| Crystal | Symmetry | Case | Theory | Remark | CBM effective mass [m0] |
|---|---|---|---|---|---|
| Mg4Hg3CdS2Se6 | Cm, No. 8 | -2% uniaxial strain along [010] | PBEsol+D3(BJ) | - | 0.09 |
| NbScY2O7 | Cmcm, No. 63 | - | GGA-PBEsol | doubtful | 1.80 |
| C7H5N3O6 | P-1 | - | r²SCAN | doubtful | 4.42 |
| MgAu2SiS2Se2 | C2 | - | HSE12s | doubtful: it relaxed to a cell whose proportions differ from the given one's by over 8% | 0.55 |
| Ga7N2P5 | I-4m2, No. 119 | +1.5% uniaxial strain along [001] | r²SCAN | - | 0.12 |
| KTlO | C2/m | +1.6% uniaxial strain along [100] | GGA-PBEsol | - | 0.39 |
| Al2BaGeO6 | R-3, No. 148 | - | r²SCAN | - | 0.56 |
| VInMg2O6 | R3, No. 146 | - | TM | - | 1.16 |